Computed values

## hydroxylated anatase TiO2(001), with 4.7 terminal OH per nm², O atom (bonded to C, and to Ti of the surface) of intact adsorbed MeCHO, coverage 0.78 per nm²
HSE06 ΔSCF on r²SCAN+rVV10 geometries results
remark: the real surface's full reconstruction is left out; at best metastable, as a reacted form is lower; less sure, as electrons probably drifted into a level that the hole pulls down
BE(O 1s) relative to E_vac of the surface prior to adsorption (single-line experimental calibration): 538.43 eV
E_B(O 1s) − E_B(substrate O 1s): 2.67 eV

## ZnGaInO4 [P2/m], Zn-on-Ga antisite defect neighboring a vacant O site, Ga and Zn ordered in rows, charge 0, spin 1/2, on the O site with 2 Ga and 2 Zn at a mean 1.99 Å, about Cs symmetry, nucleus: O with 2 Ga at 1.87 to 1.95 Å and 2 Zn at 2.05 to 2.21 Å, 2.21 Å from the atom with the most spin, mean of 2 alike
PBEsol on HSE06 geometries results
remark: this charge is never the stable one
¹⁷O isotropic hyperfine coupling constant: -56.6 MHz
anisotropic ¹⁷O hyperfine coupling constant b (A∥ = a + 2b): -4.43 MHz
N↑ − N↓ in the atom's Voronoi cell: 0.039 electrons

## baddeleyite (ZrO2), C substituting for O neighboring Sr substituting for Zr, charge +1, spin 1/2, on the O site with 3 Zr at a mean 2.09 Å, about C1 symmetry, nucleus: O with 1 C at 1.44 Å and 4 Zr at 2.24 to 2.71 Å, 1.44 Å from the atom with the most spin
HSE06 results
remark: this charge is never the stable one
¹⁷O HFC principal value A_ii (lowest in magnitude): 1.83 MHz
oxygen-17 hyperfine interaction tensor eigenvalue with the middle absolute value: 3.30 MHz
principal component of A(¹⁷O) with the largest absolute value: -23.4 MHz
core-polarisation term of the isotropic ¹⁷O HFCC: 5.61 MHz

## a-In-Zn-O (cation ratio In:Zn = 5:1), O atom (neighbours Zn at 1.94 Å (which has 4 O), Zn at 1.98 Å (4 O), In at 2.21 Å (6 O), In at 2.26 Å (5 O); 2.57 Å from the defect) at interstitial H (charge -1; as H on metal; nearest metals Zn at 1.7 Å, In at 2.0 Å, Zn at 2.5 Å, Zn at 3.2 Å and In at 3.3 Å)
r2SCAN results
remark: not checked against measurements; a learned potential made the glass; usually not the lowest form at this charge; without the cell's charged background, about 0.2 eV higher per unit of positive charge; with the core hole its sign may differ
initial-state ΔBE(O 1s) vs. the O mean in the defect-free film: -0.28 eV
initial-state chemical shift of the O 1s XPS binding energy from the same atom's defect-free value: -0.24 eV